Simulation summary

C1 Mo1 N1 Ti1 (P-3m1), neutral Vac_Ti center (next to 6 N), calculated in a cell of 32 atoms
functional: LDA
density of states within about 0.4 eV of the Fermi level: 0.416 states/eV per atom

Ta3W4Mo2 (P-3m1), neutral Mo-on-Ta antisite (next to 1 Mo, 3 Ta and 4 W), 36-atom cell
functional: GGA-PBEsol
density of states within about 0.4 eV of the Fermi level: 0.469 states/eV per atom

In1 O1 Sr3 (Pm-3m), Si_In center, 1 out of 7
functional: HSE
remark: doubtful: the average over energy may be far from the value at the Fermi level itself, and can even change the other way
density of states within about 0.4 eV of the Fermi level: 0.497 states/eV per atom

Mo1 Se10 Ta3 V1 (R3m), neutral Mo_Se center (site 9 of 10), calculated in a cell of 45 atoms
functional: LDA
density of states within about 0.4 eV of the Fermi level: 0.504 states/eV per atom
spin polarisation near the Fermi level: -3.78 %
net spin moment of the cell: 2.107 μB
largest spin moment on one atom: 0.788 μB

Nb3Mo3SnGe (R3), neutral N interstitial, 32-atom cell
functional: r²SCAN
density of states within about 0.4 eV of the Fermi level: 0.430 states/eV per atom

CuNiIrS4 (Imma)
functional: HSE
density of states within about 0.4 eV of the Fermi level: 0.215 states/eV per atom

C2 Nb4 Si1 (Cmcm), Sb_Si center, 1 out of 6
functional: HSE
density of states within about 0.4 eV of the Fermi level: 0.332 states/eV per atom

rock-salt ScS, B_S center, dopant: B, 12.5%
functional: OFR2
density of states within about 0.4 eV of the Fermi level: 0.387 states/eV per atom

TiAl7 (C2/m), neutral Al vacancy (site 4 of 4), 32-atom cell
functional: GGA-PBEsol
density of states within about 0.4 eV of the Fermi level: 0.526 states/eV per atom

PbTe3 (P4/nmm), Bi substituting for Pb, 1 in 8
functional: HSE
density of states within about 0.4 eV of the Fermi level: 0.363 states/eV per atom

Ir1 Nb1 Ta1 Ti1 (F-43m)
functional: r²SCAN+SOC
density of states within about 0.4 eV of the Fermi level: 0.778 states/eV per atom

Zr5Ru (P4/mmm), neutral Ru vacancy, 24-atom cell
functional: HSEsol
remark: doubtful: the average over energy may be far from the value at the Fermi level itself, and can even change the other way
density of states within about 0.4 eV of the Fermi level: 0.912 states/eV per atom

Ti2Pt2SeS3Te4 (P1)
functional: r²SCAN+rVV10
density of states within about 0.4 eV of the Fermi level: 0.226 states/eV per atom
energy of mixing from TiPtSe2Te2 and TiPtS2Te2 in the Cm structure: -4.951 meV/atom

Ag8 Ga3 (C2/m)
functional: r²SCAN
density of states within about 0.4 eV of the Fermi level: 0.275 states/eV per atom

beta1-Cu3Al (Fm-3m), Cd substituting for Al, 12.5% Cd
functional: vdW-DF-C09
density of states within about 0.4 eV of the Fermi level: 0.267 states/eV per atom

Mo1 S3 Se1 Ta1 (P3m1), neutral Mo_S center (site 3 of 6), calculated in a cell of 36 atoms
functional: rVV10
density of states within about 0.4 eV of the Fermi level: 0.438 states/eV per atom